DFT-PBEsol gives a (0001)-oriented surface of quartz (SiO2) (space group P3221) (9.1 Å thick) a nearest-neighbor distance averaged over all atoms of 1.595 Å, a geometric slab thickness excluding atomic radii of 8.162 Å and a minimum nearest-neighbour distance of 1.525 Å.
DFT-PBE predicts that the (10-10) surface of MgTe (space group P63mc) (8.0 Å film) has a nearest-neighbor distance averaged over all atoms of 2.765 Å, a geometric slab thickness excluding atomic radii of 7.353 Å and a minimum nearest-neighbour distance of 2.691 Å.